{"formula": "freestanding 2H-phase MoS₂ monolayer with one Mo atom replaced by Ta under 2% in-plane biaxial tension", "xc": "r2SCAN+rVV10", "thermodynamically stable charge state with the Fermi level at mid-gap [e]": -1}
{"formula": "Ga_BV_N centre in freestanding single-layer hexagonal BN", "xc": "rev-vdW-DF2", "thermodynamically stable charge state with the Fermi level at mid-gap [e]": 0.00}
{"formula": "2% biaxially stretched free-standing 2H-WSe₂ monolayer containing one tungsten monovacancy", "xc": "rev-vdW-DF2", "thermodynamically stable charge state with the Fermi level at mid-gap [e]": 0.00}
{"formula": "atomic gold adsorbed on suspended monolayer 2H-WS₂ subjected to 4% equibiaxial tension", "xc": "dielectric-dependent range-separated hybrid r2SCAN", "thermodynamically stable charge state with the Fermi level at mid-gap [e]": 0.00, "most positive stable charge state [e]": 1, "smallest stable q (signed) [e]": 0.00}
{"formula": "free-standing 2H-MoSe₂ monolayer with Cu at the Se site", "xc": "dielectric-dependent range-separated hybrid r2SCAN", "thermodynamically stable charge state with the Fermi level at mid-gap [e]": 0.00, "most positive stable charge state [e]": 1, "smallest stable q (signed) [e]": -1}
{"formula": "Ti_Se in free-standing monolayer 1T-PtSe₂", "xc": "HSE06", "thermodynamically stable charge state with the Fermi level at mid-gap [e]": 0.00, "most positive stable charge state [e]": 0.00, "smallest stable q (signed) [e]": -1}